DFT results

Within rev-vdW-DF2, the reaction SiH3N(CH3)2* → SiH2N(CH3)2* + H* on Ru/Si-terminated CsCl-type RuSi(110) precovered with 7.2 Cl per nm² (0.97 nm² cell) (remark: the barrier may be too high, as the path starts above the reactants' lowest state; the surface itself rearranges; the layer rearranges into a higher form than its reference, and a lower one may exist) is found to have a Si-H distance in the transition state (breaking bond) of 2.19 Å, a magnitude of the transition state's imaginary frequency (rigid slab) of 581 cm-1, a net Bader charge on the adsorbate in the transition state of 0.07 e and a zero-point correction to the forward barrier of -0.08 eV.
Within rev-vdW-DF2, Si2H6* ⟶ SiH3SiH2* + H* on a 4.0 nm⁻² Cp-precovered, Si-terminated CoSi2(111) surface (1.49 nm² of surface per periodic cell) (remark: the layer has a lower arrangement that the search missed) is found to have a Si-H distance in the transition state (breaking bond) of 1.83 Å, a magnitude of the transition state's imaginary frequency (rigid slab) of 524 cm-1, a net Bader charge on the adsorbate in the transition state of -0.13 e and a zero-point correction to the forward barrier of -0.11 eV.